DFT results

Within DFT (r2SCAN), a Ge-for-Sn substitution (Ge_Sn) in orthorhombic TlSn2Br5 in Fmmm, orthorhombic (1 in 8) (remark: doubtful: the cells may differ in a second way, such as a distortion that only some of them made, so their differences needn't come from the stated change) is found to have a calculated largest eigenvalue gap in the neighborhood of the Fermi level of 2.761 eV and a calculated E_LUMO − E_HOMO of 2.761 eV.
Mg2La3Ag in P4/mmm was studied in HSEsol, where its calculated electronic band gap equals 0.00 eV.
Within r2SCAN+D3(BJ)-ATM, hexagonal MoZn3(0001) in P6_3/mmc, hexagonal (6.6 Å film) is found to have a work function of 4.44 eV.
Within hybrid DFT (HSE06), In4SnTe5 in I4/mmm is found to have an average DOS within approximately ±0.2 eV of the Fermi level of 0.451 states/eV per atom.